Simulation summary

Calculations on the reaction Me-amd* + NH3* → HMe-amd* + NH2* on Ru(10-11) (HMe-amd: N,N'-dimethylacetamidine, Me-amd: N,N'-dimethylacetamidinate) with optB88-vdW//rev-vdW-DF2 (remark: the same calculation in rev-vdW-DF2 missed its lab check; the barrier may be too low, as DFT didn't follow the whole path) yield an activation barrier from the separately adsorbed reactants of 0.92 eV.